{"compound": "HfZr5Zn4", "space_group": "P4/mmm, no. 123", "method": "r2SCAN", "N(E_F) including spin-orbit coupling [per eV per atom]": 0.57, "atomization energy per atom with SOC [eV/atom]": 4.23}
{"compound": "YAlSn", "space_group": "I41md", "method": "r2SCAN", "N(E_F) including spin-orbit coupling [per eV per atom]": 0.13}